r2SCAN predicts that KNa2LiBe2F8 (space group P-3) has a calculated bandgap of 8.34 eV.

HSE06 gives MgCePN (space group R-3m) a calculated bandgap of 1.75 eV.

r2SCAN predicts that Pt3La2Ge (space group P63/mmc) has a calculated bandgap of 0.00 eV.

r2SCAN predicts that GaFeF6 (space group P21/c) has a calculated bandgap of 2.94 eV.